First-principles data

- Th₂In (I4/mcm): r²SCAN elastic constant (C11) 103 GPa, elastic constant (C12) 53.6 GPa, elastic constant (C13) 52.8 GPa, elastic constant (C33) 91.8 GPa, elastic constant (C44) 36.5 GPa, elastic constant (C66) 24.7 GPa
- BaTc₂O₈ (C2/m): r²SCAN field gradient Vzz (Ba) -11.9 ×10²¹ V/m², field gradient's asymmetry (Ba) 0.55, quadrupole coupling size (Ba) 68.2 MHz, highest NQR line (Ba) 35.8 MHz, field gradient Vzz (Tc) -4.23 ×10²¹ V/m², field gradient's asymmetry (Tc) 0.54
- Ca₄NiZn (C2/c): r²SCAN mean Bader charge (Ca) 1.14 e, mean Bader charge (Ni) -2.16 e, mean Bader charge (Zn) -2.40 e
- CaAgBiF₆ (P4₂nm): r²SCAN electron mass (in the ab plane) 1.7 m_e, electron mass (along c) 8.5 m_e
- La₂MnTiO₆ (P2₁/c): r2SCAN+U Curie Weiss temperature -20 K
- La₄YS₅ (I4/m): r²SCAN interband ε2 (0.5 eV) 17, interband ε2 (0.75 eV) 6.7, interband ε2 (1 eV) 3.6, interband ε2 (1.25 eV) 2.4, interband ε2 (1.5 eV) 2.0, interband ε2 (2 eV) 1.8
- MgFeAs2O7 (P21/c): r2SCAN+U shifted to the HSE06 gap refractive index at long wavelengths 1.78, electronic permittivity 3.17, refractive index at 589 nm 1.81, birefringence at long wavelengths 0.048, birefringence at 589 nm 0.050, onset of direct absorption at 1 per μm 4.50 eV
- Cs₂Bi₂Ga₂O₇ (P3̄m1): r²SCAN mean Bader basin volume (Cs) 34.2 Å³, mean Bader basin volume (Bi) 29.8 Å³, mean Bader basin volume (Ga) 9.3 Å³, mean Bader basin volume (O) 17.6 Å³
- Ag₃F₄ (I4/mmm): r²SCAN mean Bader basin volume (Ag) 16.5 Å³, mean Bader basin volume (F) 13.4 Å³
- ilmenite-type NaMnCl₃: r2SCAN+U field gradient Vzz (Na) 0.029 ×10²¹ V/m², field gradient's asymmetry (Na) 0.00, quadrupole coupling size (Na) 0.074 MHz, highest NQR line (Na) 0.037 MHz, field gradient Vzz (Mn) 0.28 ×10²¹ V/m², field gradient's asymmetry (Mn) 0.00
- HoAlGe (Cmcm): r²SCAN electrons per atom (filled shells, Ge 4p) 3.0, band centre from the Fermi level (filled shells, Ge 4p) -3.02 eV
- Ni₄Cu₄Zn (I4/mmm): r²SCAN states at the Fermi level 0.55 per eV per atom
- NdSI (R-3m): r2SCAN+rVV10 hole mass (in the ab plane) 1.2 m_e, hole mass (along c) 0.61 m_e
- V₅Pt (C2/m): r²SCAN states at the Fermi level 0.65 per eV per atom
- MgMn₄GaC₂ (P6̄m2): r²SCAN interband ε2 (3 eV) 12, interband ε2 (5 eV) 12
- CoSn4 (Ccce): r²SCAN states at the Fermi level 0.38 per eV per atom
- RbNa₂AsS₄ (I4̄2m): r2SCAN+rVV10 quadrupole coupling size (Na) 3.51 MHz, highest NQR line (Na) 1.76 MHz, field gradient Vzz (As) 0.58 ×10²¹ V/m², field gradient's asymmetry (As) 0.00, quadrupole coupling size (As) 4.35 MHz, highest NQR line (As) 2.17 MHz
- Cr2RuSe4 (P-1): r²SCAN shear modulus 26.0 GPa, Young's modulus 63.7 GPa, Poisson ratio 0.23, density 5.98 g/cm³, hydrostatic bulk modulus 37.9 GPa, universal anisotropy index 1.8
- TiPdSi (Pnma): r²SCAN states at the Fermi level per eV per atom of its element (Ti 3d) 0.28, states at the Fermi level per eV per atom of its element (Pd 4d) 0.054, states at the Fermi level per eV per atom of its element (Si 3p) 0.046
- TaNbSn (I4mm): r²SCAN states at Fermi level with spin-orbit coupling 0.39 per eV per atom
- ScVMn₄ (R3m): r²SCAN permittivity at 633 nm (ε1) 2.9, permittivity at 633 nm (ε2) 27
- K₃Ac₃US₈ (R3̄m): r2SCAN+rVV10 energy above hull 54 meV/atom, cohesive energy 5.09 eV/atom, density 4.50 g/cm³, formation energy with spin-orbit coupling -2.092 eV/atom
- Ta₅VRu₄ (P4/mmm): r²SCAN magnetic moment 0.1 μB/atom
- TmAcW₂N₆ (C2/c): r²SCAN electron effective mass 2.50 m_e